r2SCAN gives wz-Al₀.₆₇Sc₀.₃₃N with a cation-site Y concentration of 8.33% (uniform switching path through layered-hexagonal, (0001) film, ε_biax = -2%, one quasirandom Al₂₈Sc₁₆Y₄N₄₈ cell) (remark: not checked against measurements) a ΔEsw (switching barrier) of 367.2 meV per formula unit and an energy of the switched state relative to the initial state, with the dopant sites unchanged of 6.0 meV per formula unit.

harmonic transition-state theory on r2SCAN+rVV10//rev-vdW-DF2 predicts that the splitting of an adsorbed N₂H₄ molecule into 2 NH₂ adspecies on N/Ti-terminated TiN(100) (remark: the same calculation in rev-vdW-DF2 missed its lab check on barriers) has a log10 of the forward rate constant in s⁻¹ at 200 °C of 9.2, a log10 of the forward rate constant in s⁻¹ at 300 °C of 10.0, a log10 of the forward rate constant in s⁻¹ at 400 °C of 10.5, a log10 of the reverse rate constant in s⁻¹ at 300 °C, per site at unit coverages of -8.8 and a log10 of the reaction probability per incident gas molecule at 300 °C of 0.0.

r2SCAN predicts that an O atom (bonded to 4 Zn; 3.13 Å from the defect) at an O vacancy (charge +2; the missing O was bonded to 2 Ga and 2 Zn; nearest metals Ga at 2.5 Å, Zn at 2.6 Å, Zn at 3.0 Å, Ga at 3.1 Å and Zn at 3.1 Å) in amorphous Ga-Zn oxide (Ga:Zn = 1:1) (remark: not checked against measurements; a learned potential made the glass; without the cell's charged background, about 0.2 eV higher per unit of positive charge; with the core hole its sign may differ) has an initial-state O 1s core-level binding energy shift relative to the O average in the defect-free film of 0.38 eV and a defect-induced initial-state shift in the O 1s binding energy of the same atom of 0.27 eV.

r2SCAN+rVV10 gives HF on GaN(0001) carrying Cl at a 3:4 ratio to the top Ga atoms (not dissociated, surface concentration 0.95E14 cm-2) (remark: distant slab atoms move, so it may depend on the cell's size; the slab has an unscreened polarization field) a closest bonding distance of adsorbate F to surface Ga of 1.96 Å, a min. d(H···Cl), H-bond with the adsorbed molecule's F-H as the donor of 1.68 Å and a largest adsorption-induced change in F-H bond length of 0.113 Å.

HSE06 on r2SCAN geometries predicts that an O atom (bonded to 1 In and 3 Zn; 3.86 Å from the defect) at interstitial H (charge +1; as a hydroxyl; nearest metals Zn at 2.2 Å, Zn at 2.5 Å, In at 2.6 Å, In at 2.8 Å and In at 2.8 Å) in non-crystalline In–Ga–Zn oxide with [In]:[Ga]:[Zn] = 1:1:2 (remark: such values missed their lab check; a learned potential made the glass) has a C_Q (e²qQ/h) of ¹⁷O of -2.81 MHz.

r2SCAN+rVV10//rev-vdW-DF2 gives NH/CoSi₂(111) adlayer system with Si termination (supercell area of 1.12 nm²) (remark: not checked against measurements; the surface itself rearranges) an adsorbate formation energy averaged over the layer, 3.6 nm⁻², with chemical potentials set by NH₃(g) and H₂(g) of -0.13 eV, an adsorbate formation energy averaged over the layer, 9.9 nm⁻², with chemical potentials set by NH₃(g) and H₂(g) of -0.04 eV, an adsorbate formation energy averaged over the layer, 10.8 nm⁻², with chemical potentials set by NH₃(g) and H₂(g) of -0.01 eV, an adsorbate formation energy averaged over the layer, 11.7 nm⁻², with chemical potentials set by NH₃(g) and H₂(g) of 0.00 eV and an adsorbate formation energy averaged over the layer, 15.2 nm⁻², with chemical potentials set by NH₃(g) and H₂(g) of 0.07 eV.

r2SCAN with a full core hole gives the O atom (of those within 4 Å) whose 1s level changes most at an O vacancy (charge +2) in amorphous In-Ga-O with In:Ga = 1:1 (remark: such values missed their lab check; a learned potential made the glass; some sites include a lasting rearrangement of the glass) a mean shift of the O K-edge absorption onset relative to the same atom in the defect-free structure (16 sites) of -0.16 eV, a shift of the O K-edge absorption threshold with respect to the same atom in the absence of the defect, minimum across 16 sites of -1.06 eV, a shift in the O K-edge onset energy relative to the same atom in the defect-free structure, highest value among 16 sites of 0.39 eV, a 1σ spread in the O K-edge onset shift across 16 sites of 0.39 eV, an O K-edge onset shift relative to the same atom without the defect, averaged over the 4 sites bonded to 2 In and 1 Ga of -0.43 eV and an O K-edge onset shift relative to the same atom without the defect, averaged over the 6 sites bonded to 1 In and 2 Ga of -0.18 eV.

LDA gives polar orthorhombic (Pca21) Hf0.5Zr0.5O2 with Lu on 6.25% of the cation sites and compensating vacancies on 1.56% of the O sites (stress-free, one quasi-random Hf15Zr15Lu2O63 cell, single domain, axis 1 the long one and 3 along the polarization as counted from fluorite) (remark: not checked against measurements) a piezoelectric coefficient d33 of -2.8 pm/V, a piezoelectric coefficient d31 of -0.3 pm/V, a piezoelectric coefficient d32 of -2.5 pm/V, a piezoelectric coefficient d15 of -1.2 pm/V, a piezoelectric coefficient d24 of 8.5 pm/V and a piezoelectric strain coefficient d33,f of a laterally clamped film, along c of -3.76 pm/V.